DFT results

* rutile titanium dioxide, Ru dopant on a Ti site, charge +3, spin 1/2, about Cs symmetry, nucleus: Ti with 6 O at 1.84 to 2.11 Å, 3.09 Å from the atom with the most spin, mean of 2 alike: DFT-HSE06 (remark: not checked against measurements) ⁴⁷Ti quadrupolar coupling constant 15.5 MHz, η$_{EFG}$ 0.16
* ordered Hf$_{0.5}$Zr$_{0.5}$O$_2$ (space group Pc, #7), La-Ti pair ($\mathrm{La_{Hf}}$–$\mathrm{Ti_{Hf}}$), polar orthorhombic phase, Hf and Zr in alternate (001) planes, charge 0, spin 1/2, about C1 symmetry, nucleus: Ti with 7 O at 1.86 to 2.40 Å, part of the defect, 2.16 Å from the atom with the most spin: DD-PBE0 on HSE06 geometries (remark: not checked against measurements; a lower, rearranged state exists) ⁴⁷Ti quadrupolar coupling constant 38.8 MHz
* 4H-SiC (space group P63mc), O on C's site next to Ti on Si's site, 4H polytype, charge +1, spin 1/2, on the hexagonal site of C and the quasi-cubic site of Si, about Cs symmetry, nucleus: Ti with 3 C at 2.00 to 2.14 Å and 1 O at 2.13 Å, part of the defect and with the most spin: PBEsol on HSE06 geometries (remark: not checked against measurements) ⁴⁷Ti quadrupolar coupling constant -20.7 MHz